Simulation summary

We ran ωB97X-D3(BJ) on gaseous VO(NH2)2⁺ (singlet, cation of: diamidooxovanadium) and found that its V-O distance is 1.523 Å, its V-N distance (center to ligand) is 1.783 Å, its N-V-N angle is 117 degrees and its N-V-O angle is 110 degrees.
We ran LDA on polar orthorhombic (Pca21) Hf0.5Zr0.5O2 with Ti on 6.25% of the cation sites ((111) film at +2% biaxial strain, one quasi-random Hf15Zr15Ti2O64 cell) (remark: not checked against measurements) and found that its mean static permittivity (at fixed strain) is 27.8, its static permittivity normal to the film (at fixed strain) is 25.8, its mean optical permittivity is 5.45, its static permittivity along the long axis a (at fixed strain) is 23.3, its static permittivity along b (at fixed strain) is 30.7 and its static permittivity along the polar axis c (at fixed strain) is 29.5.
We ran RPBE//r²SCAN+rVV10 on the reaction HF(g) → HF(surface, split or whole) on InP(110) slab with 0.7 HF per nm² adsorbed on its originally bare surface (1.47 nm^2 surface supercell) (remark: r2SCAN+rVV10 missed its lab check on metals) and found that its mean reaction energy (from zero up to this coverage) is -0.58 eV.
When wz-Al0.75Sc0.25N:Mg,Si with 2.08% Mg and 2.08% Si as percentages of all cation sites (stress-free, Al34Sc12SiMgN48 SQS supercell, one configuration) is calculated with r²SCAN+rVV10, the longitudinal sound speed along c at open circuit is 9.39 km/s.